First-principles data

crystal  space group  system  theory  remark  result
InScO3  R3m  (11-20) surface, 3.4 Å film  DFT (LDA)  doubtful: it includes the strain energy of another functional's geometry  surface energy σ 1.3 J m-2
In<sub>3</sub>AlAs<sub>2</sub>Sb<sub>2</sub>  Pmm2, #25  neutral arsenic vacancy (V<sub>As</sub>) (next to 2 Al and 2 In), 32-atom cell  hybrid DFT (HSE06)  -  calculated E<sub>gap</sub> (HOMO-LUMO) 0.000 eV
Cr<sub>2</sub>Ti<sub>4</sub>TaNbN<sub>8</sub>  C2/m, #12  -  hybrid DFT (HSE06)  -  magnetization M 0.3 Bohr magnetons per atom
In<sub>2</sub>Al<sub>3</sub>P<sub>2</sub>As<sub>3</sub>  C2, #5  neutral antisite arsenic on the aluminum sublattice (As<sub>Al</sub>) (site 2 of 2), 30-atom cell  hybrid DFT (HSE06)  -  average outward displacement of the defect's nearest neighbors 0.132 angstrom; largest host-atom relaxation distance 0.220 angstrom
RbCdSbBr2Cl4  C2  -  DFT (r2SCAN)  -  Θ<sub>D</sub> (elastic) 124.0 K
La<sub>2</sub>AsBi  R-3m, #166  sulfur atom occupying a bismuth lattice site (S<sub>Bi</sub>), 1 in 7  mBEEF  doubtful: the average over energy may be far from the value at the Fermi level itself, and can even change the other way  average DOS within approximately ±0.4 eV of the Fermi level 0.180 states/eV per atom
Mn<sub>2</sub>CuGe  P4/mmm, #123  neutral germanium vacancy (V<sub>Ge</sub>), 32-atom cell  DFT (LDA)  -  average DOS within approximately ±0.4 eV of the Fermi level 0.833 states/eV per atom; spin polarization near the Fermi level -31.42 %; maximum local spin moment 2.878 Bohr magnetons
HgZn<sub>7</sub>SeTe<sub>7</sub>  Pm, #6  neutral zinc vacancy (V<sub>Zn</sub>) (site 2 of 7), 32-atom cell  DFT (r2SCAN)  -  average outward displacement of the defect's nearest neighbors -0.136 angstrom; largest host-atom relaxation distance 0.208 angstrom
HfTiInN  P-3m1  Nb substituting for Ti, 1 in 8  hybrid DFT (HSE06)  -  substitutional energy 0.7 eV
Y<sub>4</sub>PtAl<sub>3</sub>  Pmm2, #25  -  r2SCAN-L  -  average DOS within approximately ±0.4 eV of the Fermi level 0.830 states/eV per atom
Hg<sub>2</sub>Zn<sub>2</sub>STe<sub>3</sub>(010) slab  Cm, #8  8.7 Å film  r2SCAN+D4  -  electron affinity (EA) 4.0 eV
Mg2ScTaO6  R3  neutral O vacancy (site 2 of 2), 40-atom cell  hybrid DFT (HSE06)  -  calculated width of the largest electronic gap close to E<sub>F</sub> 3.539 eV; calculated E<sub>gap</sub> (HOMO-LUMO) 2.295 eV
NiAu<sub>3</sub>  P4/mmm, #123  silver atom occupying a gold lattice site (Ag<sub>Au</sub>) (next to 12 Au), 1 in 24  DFT (LDA)  -  average DOS within approximately ±0.4 eV of the Fermi level 0.930 states/eV per atom
Sc3ZnN  R-3c  -  DFT (r2SCAN)  -  E<sub>form</sub> -1.1 eV per atom
MgTaVO6  Cm  -  PBEsol+U  -  hole eff. mass (directional harmonic avg.) 2.186 m₀
Sc<sub>8</sub>Si<sub>3</sub>Te<sub>4</sub>Se  R-3m, #166  tungsten atom occupying a scandium lattice site (W<sub>Sc</sub>) (next to 3 Si and 3 Te), 1 in 16  rev-vdW-DF2  doubtful: it includes the strain energy of another functional's geometry  substitutional energy 3.5 eV